Crystal & Space group & Case & Theory & Remark & Result \\
\hline
a-InGaZnO (In:Ga:Zn = 1:4:1) & - & Ga atom (bonded to 5 O at 1.89 to 1.97 Å), quenched structure 7, no defects & LAK on r2SCAN geometries & such values missed their lab check; a learned potential made the glass & ⁷¹Ga QCC (C_Q) -20.7 MHz \\
gallium zinc oxide (amorphous, 1 Ga per 2 Zn) & - & Zn atom (bonded to 4 O; 2.39 Å from the defect) (the higher in coupling of 2 such) at interstitial H (charge -1; as a hydroxyl; nearest metals Zn at 2.4 Å, Zn at 2.4 Å, Zn at 2.4 Å, Zn at 2.7 Å and Ga at 2.9 Å) & HSE06 on r2SCAN geometries & such values missed their lab check; a learned potential made the glass; it may ionize in a larger cell; metals trap two of the electrons, and in HSE06 such forms are almost never as stable as charge +1; includes a lasting rearrangement of the glass & ⁶⁷Zn C_Q 37.8 MHz \\
Ge(111), with one H on each top Ge atom, after adsorbing 1.6 H per nm² & - & 1.25 nm² cell & r2SCAN+rVV10 & a rebuilt layer, which a real surface needn't reach; this method missed its lab check on level shifts & E$_{VBM}$ − E$_{vac}$ for the upper half of the slab -4.69 eV; vacuum-referenced CBM projected on the upper half of the slab -3.83 eV \\
clean TiN(100) & - & N atom (in C2H6N; bonded to 2 C, and to Ti of the surface) of the adsorbed product of the step ZrCp(NMe2)3 → Zr(C5H5)(NMe2)2* + NMe2*, adsorbate coverage of 0.86 per nm² & r2SCAN on r2SCAN+rVV10 geometries & the program warned about the relaxation's electronic state; the product may have lower forms; the hole is probably overscreened in this small cell & final-state Bader charge of N, including the core-hole charge -1.19 e; change in adsorbate Bader electron population from the ground state to the core-hole state (overestimates electron transfer) 0.60 \\
cobalt cluster (6 atoms) on SiO$_{2}$ (α-cristobalite, (101) surface, 4.9 NH$_{2}$ per nm²) & - & most favorable adsorption geometry found, cluster unreacted with the surface & r2SCAN+rVV10 & this method missed its lab check; may include a change of the surface itself; the surface is metastable, as it has a lower form; the reference is hcp Co, though this method puts fcc lower & excess energy per atom relative to the bulk metal 2.13 eV \\
a-InGaZnO (In:Ga:Zn = 1:2:1) & - & Ga atom (bonded to 5 O; to 4 O without the defect; 3.07 Å from the defect) at an O vacancy holding one H (charge +1; as H on metal; the missing O was bonded to 1 In and 2 Ga; nearest metals Ga at 1.8 Å, In at 2.3 Å, Zn at 2.8 Å, Zn at 2.8 Å and Zn at 3.1 Å) & LAK on r2SCAN geometries & such values missed their lab check; a learned potential made the glass & ⁷¹Ga QCC (C_Q) 18.7 MHz \\
an extra S atom in amorphous MoN & - & in one cell, at the most stable site, with nearby atoms Mo 2.39, Mo 2.44, Mo 2.52, Mo 2.54, Mo 2.60, N 2.73, Mo 2.77, Mo 2.90 Å away & DFT (r2SCAN) & a most stable site has a host atom moved to another place, and a lower one may have been missed; a learned potential made the glass & S Bader charge -1.01 e; approximate partial atomic volume of sulfur 9.2 Å3; Δr$_{max}$ over all host atoms (found for N) 3.11 Å \\
gas-phase ion-pair formation e⁻ + Te(NH2)(NEt2) → Te(NH2)⁻ + NEt2⁺ (rearranged) + e⁻ & - & - & B2GP-PLYP-D3(BJ)//ωB97X-D3(BJ) & not checked against measurements & 0 K thermochemical limit for the reaction 5.40 eV \\
cubic Al$_{2}$Au & Fm$\bar{3}$m, cubic & Be impurity, element-rich limits at μ$_{i}$ = μ$_{i}$(pure element) or where a vacancy formation energy reaches zero, other compounds neglected & RPBE on r2SCAN geometries & the same calculation in r2SCAN missed its lab check & equilibrium activation energy Q for diffusion via Al vacancies in the Au-rich limit, measured from its lowest-energy site 1.83 eV; equilibrium activation energy Q for diffusion via Al vacancies in the Al-rich limit, measured from its lowest-energy site 2.92 eV \\
monoclinic O$_{2}$Zr & P2$_{1}$/c, monoclinic & ($\mathrm{Nb_{Zr}}$ + $\mathrm{Sr_{Zr}}$) complex, lowest formation energy configuration for each q & DD-r2SCAN & the supercell may bias an open shell's anisotropy; not checked against measurements & algebraically smallest eigenvalue of P$_{ij}$, the elastic dipole tensor, in the -2 charge state with E$_{F}$ at the valence-band edge (positive if the crystal expands) 7.4 eV; P$_{2}$ (principal elastic dipole components ordered P$_{1}$ ≤ P$_{2}$ ≤ P$_{3}$, positive = expansive), q = -2, E$_{F}$ = E$_{VBM}$ 14.2 eV; largest principal elastic dipole component, q = -2, Fermi level referenced to and set at the VBM (positive sign for lattice dilation) 22.1 eV \\
indium zinc oxide (amorphous, 5 In per 1 Zn) & - & O atom (bonded to 3 In; to 4 In without the defect; 3.82 Å from the defect) at interstitial H (charge -1; as a hydroxyl; nearest metals In at 2.6 Å, In at 2.8 Å, In at 2.8 Å, In at 2.8 Å and In at 2.8 Å) & HSE06 on r2SCAN geometries & such values missed their lab check; a learned potential made the glass; it may ionize in a larger cell; metals trap two of the electrons, and in HSE06 such forms are almost never as stable as charge +1; includes a lasting rearrangement of the glass & ¹⁷O quadrupole coupling constant (C_Q) 5.39 MHz \\
the aqueous oxidation of the Si-H bond of SiF3-H by H2O2 with NH3 & - & 3 further explicit waters, etchant at 1 mol/L, its parts already together, multistep oxidation & ωB97M-V/C-PCM//B3LYP-D4 & this method missed its lab check; the change with temperature is unreliable; probably too high, as this functional overestimates saddles with a long O-O bond & common logarithm of the transition-state theory (TST) rate per bond per second with 1 molar pre-associated etchant at 80 °C 0.1 \\
cubic O$_{3}$Y$_{2}$ & Ia$\bar{3}$, cubic & point defect $\mathrm{Ni_{Y}}$, at the Y site with 6 O neighbors (average distance 2.28 Å), spin moment 1 μB in the -2 charge state and 0 μB in the -3 charge state, with the -3 charge state in a metastable structure & HISS & it has rearranged away from the named sites; a lower electronic state was found; one charge would lose its carrier to a band; the host itself traps this carrier about as well; this method missed its lab check & triple acceptor level (3−/2−) above E$_{v}$ 6.61 eV; triple acceptor level (3−/2−) below E$_{c}$ -0.19 eV \\
a Ge dangling bond (backed by three Ge) near the interface of HfO2 on Ge(001) & - & 0.7 Å into the Ge from interface 2, the lower (001) face of Ge against HfO2, total charge 0, reaction: Ge-H + H′2 → Ge-H′ + HH′ & HSE06 + transition-state theory with a kT/h prefactor & one path at one site in one model; an end point may not be fully relaxed; more than one step, with one saddle converged; not checked against measurements & base-10 logarithm of the reverse rate constant (s⁻¹) including zero-point energy at 125 °C -2.8; base-10 logarithm of the reverse rate constant (s⁻¹) including zero-point energy at 400 °C 3.8 \\
the reaction RuCl2(CO)3* + B* → RuCl(CO)3* + BCl* on Ru(0001) precovered with 23.9 B per nm² & - & 1.59 nm² cell & harmonic transition-state theory on r2SCAN+rVV10//rev-vdW-DF2 & the same calculation in rev-vdW-DF2 missed its lab check on clean surfaces' barriers; an adsorbed state may be short-lived; the barrier may be too high, as the path starts above the reactants' lowest state; the surface itself rearranges; the layer rearranges into a higher form than its reference, and a lower one may exist; the search may have missed a lower arrangement of the layer; may be too fast, as any rise to the separated fragments isn't counted & log10 of the forward reaction rate per site in s⁻¹ at unit coverages and 200 °C -9.4; log10 of the forward reaction rate per site in s⁻¹ at unit coverages and 300 °C -5.5; log10 of the forward reaction rate per site in s⁻¹ at unit coverages and 400 °C -2.7 \\
a-InGaZnO (In:Ga:Zn = 3:2:1) & - & In atom (bonded to 5 O; 2.49 Å from the defect) at interstitial H (charge -1; as a hydroxyl; nearest metals Ga at 2.3 Å, In at 2.5 Å, Ga at 2.5 Å, In at 2.6 Å and In at 2.9 Å) & HSE06 on r2SCAN geometries & such values missed their lab check, which had only other elements; a learned potential made the glass; metals trap two of the electrons, and in HSE06 such forms are almost never as stable as charge +1; includes a lasting rearrangement of the glass & C_Q (e²qQ/h) of ¹¹⁵In 207 MHz \\